Calculated properties

## (100) orthorhombic TiNiGeV surface [Pmn21, no. 31], 4.2 Å slab
optB88-vdW results
surface energy: 1.82 J/m2

## (100) monoclinic W3Ge2Si4 surface [C2/m, no. 12], 4.0 Å slab
PBE results
density of states within about 0.2 eV of the Fermi level: 1.066 states/eV per atom

## trigonal Cd8S5Se3 [P3m1, no. 156], I replacing S (site 3 of 5), on 1 of 15 sublattice sites
r²SCAN results
lattice constant a: 4.256 Å
lattice constant c: 27.82 Å
mean distance from the doped site to its 4 nearest neighbours: 3.029 Å
change in volume per atom: 2.381 %

## Cd3HgSeS3 [Pm]
HSE06 results
calculated band gap: 1.14 eV

## tetragonal Zr3GeO8 [I-42m, no. 121], Ta replacing Zr (4-fold site), on 1 of 6 sublattice sites
r²SCAN results
remark: doubtful: it includes the strain energy of another functional's geometry
substitution energy: 3.44 eV

## monoclinic Ru2GaP (ruthenium gallium phosphide) [P21, no. 4]
PBEsol results
shortest distance between two atoms: 2.299 Å

## (110) delta′-Ti2N surface, 5.8 Å slab
PBEsol results
work function: 3.34 eV

## Cu2Al3 intermetallic, (0001)-oriented slab, thickness ~10 Å, Ir replacing the outermost Al atoms
PBEsol results
work function: 4.79 eV